According to harmonic transition-state theory on r²SCAN+rVV10//rev-vdW-DF2, Mo(NH)(OH)* dissociation to Mo(NH)* + OH* on β-Mo<sub>2</sub>N(001) (Mo/N termination) (remark: the same calculation in rev-vdW-DF2 missed its lab check on barriers; the program warned about an electronic state) has a log10(k<sub>1</sub>/s⁻¹), forward step, T = 200 °C of -4.0, a log10(k<sub>1</sub>/s⁻¹), forward step, T = 300 °C of -1.0, a log10(k<sub>1</sub>/s⁻¹), forward step, T = 400 °C of 1.1 and a base-10 logarithm of the per-site reverse rate constant in s⁻¹ at 300 °C and unit coverages of 11.3. According to DD-r²SCAN, the complex formed by the N vacancy and the Ga vacancy in gallium(III) nitride (M<sub>tot</sub> = 1 μ_B at q = -1, M<sub>tot</sub> = 0 μ_B at q = -2) has a double acceptor level (-/2-) above E<sub>v</sub> of 2.11 eV and a double acceptor level (-/2-) below E<sub>c</sub> of 1.58 eV. According to DFT-HSE06, a K substitutional on Si in zinc blende GeSi has a nearest-neighbour K–Ge distance, charge state +1 of 2.74 angstrom, an off-centre displacement of the K atom at charge +1 of 1.26 angstrom, a nearest-neighbour K–Ge distance, charge state 0 of 2.76 angstrom, an off-centre displacement of the K atom at charge 0 of 1.31 angstrom, a nearest-neighbour K–Ge distance, charge state -1 of 2.77 angstrom and an off-centre displacement of the K atom at charge -1 of 1.34 angstrom. According to ωB97M-V/SMD//B3LYP-D4, the aqueous cleavage of the Si-N bond of Si(NHSiH3)F2-NHSiH3 (a cluster model of silicon nitride) by HF2⁻ (3 further explicit waters, etchant at 1 mol/L, associative path) (remark: this method missed its lab check; the change with temperature is unreliable; ωB97M-V's Si-N barriers are far below those from measured etch rates) has a ΔG‡ at 80 °C (maximum rise in G from the reactants or any prior minimum) of 37.9 kJ mol⁻¹ and a lg(k/s⁻¹) per bond from Eyring theory at 80 °C and c(etchant) = 1 mol/L of 7.3. At the optB88-vdW//rev-vdW-DF2 level, the decomposition of surface-bound CCHCHCHC to surface-bound CCHCCHC and hydrogen adatom on Ru(0001) (remark: not checked against measurements) shows a reaction energy with each species adsorbed separately of 0.70 eV. According to r²SCAN+SOC, ZrRe2 in P63/mmc (r2SCAN structure) has a resistivity–mean free path product for transport along a, constant-λ approximation of 13.7 ×10⁻¹⁶ Ω m², a (ρ₀λ)_c, constant mean free path of 12.8 ×10⁻¹⁶ Ω m² and a resistivity-mean free path product ρλ in the constant-λ approximation (from the orientationally averaged conductivity) of 13.4 ×10⁻¹⁶ Ω m². According to optB88-vdW//r²SCAN+rVV10, the reaction O-H* + MoO2Cl2 → O-MoO2Cl* + HCl at a full inhibitor layer of ethanol (bound by EtOH + OH* → C2H5O* + H2O; 3.4 per nm²), less one molecule per cell, on amorphous SiO<sub>2</sub> surface with an OH density of 4.1 nm⁻² (1.45 nm² surface unit cell) (remark: not checked against measurements; one patch of a glass that a learned potential made; the slab has a lower form) has an E<sub>TS</sub> relative to the separated reactants of -0.04 eV, an E<sub>a</sub> from the adsorbed state of 0.69 eV, an E(adsorbed products) − E(separated reactants) of -0.59 eV and a reaction energy from the separated reactants to the separated products of -0.11 eV. According to HSE06 on r²SCAN geometries, an O atom (bonded to 1 Ga and 3 Zn at 1.84 to 2.13 Å) in non-crystalline In–Ga–Zn oxide with [In]:[Ga]:[Zn] = 1:3:6 (defect-free quenched configuration #1) (remark: such values missed their lab check; a learned potential made the glass) has an oxygen-17 quadrupolar coupling C_Q of 2.79 MHz.